Task: estimate the PET-OMat-S (machine-learned potential) result for rhombohedral ordered Zr1.5Ti1.5Ir in R32, no. 155 (remark: doubtful: the cell and its end members may not have kept one structure).
Answer: energy of mixing from Ti3Ir and Zr3Ir in the Pm-3n structure 35.26 meV/atom